LDA gives TaRbSI2Cl2 in #5 (remark: doubtful: the cell and its end members may not have kept one structure) a mixing energy relative to RbTaSCl4 and RbTaSI4 in the C2 structure of 14.01 meV per atom.